Calculated properties

Q: What does DFT-PBE give for a N_i× center in tetragonal ordered In0.5Ga0.375Al0.125N (P-4, tetragonal) (32-site supercell, all Δμ = 0 relative to the elemental phases)?
A: The E_f is 3.72 eV.

Q: What does DFT (r2SCAN) give for a N_O center (site 6 of 8) in monoclinic W2TiMoO8 (Cm, monoclinic) (with 12.5% nitrogen)?
A: The unit-cell edge length a is 10.21 Å, the cell parameter along the b axis is 3.880 Å, the unit cell dimension c is 7.844 Å, the average of the 3 shortest interatomic distances from the doping site is 1.966 Å and the volumetric strain based on volume per atom is 5.083 %.

Task: estimate the PET-OMAD-S+D3(BJ) (machine-learned potential) result for monoclinic ordered BiSbTe1.5Se1.5 (Pm, monoclinic).
Answer: G_Hill 21.80 GPa, Hill Young's modulus EH 56.49 GPa, ω_max(Γ) of the simulation cell 178.7 cm-1 and E_mix (ref. BiSbTe3 and BiSbSe3, both R3m) 14.10 meV/atom

Q: What does PBE+D3(BJ) give for a sheet of TiSn2Se6 (C2/m) (1 layer)?
A: The enthalpy of formation is -0.46 eV/atom.

Task: estimate the PET-OMat-S (machine-learned potential) result for a V_Mg× center (site 4 of 8) in trigonal ordered MgS0.875Se0.125 (P3m1, trigonal) (48-site supercell, all Δμ = 0 relative to the elemental phases).
Answer: E_f 5.63 eV

Task: estimate the DFT-PBE result for a (0001) slab of hexagonal Mn3Ga (4.2-Å-thick slab) (remark: doubtful: the cells may be in different spin or electronic states, so their differences needn't come from the stated change).
Answer: surface energy γ 1.86 J m⁻²

Q: What does PBE+D3(BJ) give for a V_S× center (site 2 of 4) in orthorhombic NbMo3S8 (Pmm2, orthorhombic) (24-site supercell, all Δμ = 0 relative to the elemental phases)?
A: The E_f is 3.45 eV.

Task: estimate the DFT-PBE result for a (010) slab of orthorhombic ordered Mg0.25Zn0.75O (Amm2, orthorhombic) (4.0-Å-thick slab).
Answer: E_vac − EF 5.59 eV

Task: estimate the optB88-vdW result for a 2D slab of hexagonal ordered In0.5Ga0.5Se (P6_3mc, hexagonal) (thickness of 3 layers) (remark: doubtful).
Answer: electron affinity χ 5.10 eV

Task: estimate the r2SCAN+rVV10 result for a V_O× center (site 3 of 10) in kyanite (Al2SiO5) (32-site supercell, all Δμ = 0 relative to the elemental phases) (remark: doubtful: it includes the strain energy of another functional's geometry).
Answer: E_f 6.62 eV

Task: estimate the DFT-PBEsol result for a (11-20) slab of rhombohedral ordered Mg0.75Zn0.25O (R-3m, rhombohedral) (6.0-Å-thick slab).
Answer: electron affinity χ 3.32 eV

Task: estimate the DFT-PBE result for rhombohedral BaHfO2 (R3m, rhombohedral).
Answer: atomic volume 20.5 Å³ per atom

Task: estimate the PBE+D3(BJ) result for a V_S× center (next to 1 Mo and 2 Zr) in orthorhombic ZrMoS4 (Pmma, orthorhombic) (24-atom supercell).
Answer: D(E) averaged from about 0.4 eV below to about 0.4 eV above EF 0.498 states/eV per atom

Q: What does DFT-PBEsol give for an In_Cd center (next to 6 Se) in cubic ordered CdSe0.75S0.25 (Pm-3m, cubic) (with 6.25% indium)?
A: The D(E) averaged from about 0.4 eV below to about 0.4 eV above EF is 0.074 states/eV per atom.

Q: What does DFT (r2SCAN) give for a V_Nb× center (site 2 of 5) in orthorhombic Nb7MoN8 (Pmm2, orthorhombic) (32-site supercell, all Δμ = 0 relative to the elemental phases)?
A: The E_f is 2.50 eV.

Task: estimate the DFT-PBEsol result for Al2AsP (P4/mmm).
Answer: atomic volume 17.0 Å³ per atom